Within r2SCAN, La$_2$PN (P2/c, #13) is found to have a calculated minimum direct band gap of 0.67 eV. Within r2SCAN+rVV10, C$_{20}$H$_{14}$F$_4$O$_4$ (P-1, #2) is found to have a calculated minimum direct band gap of 2.56 eV.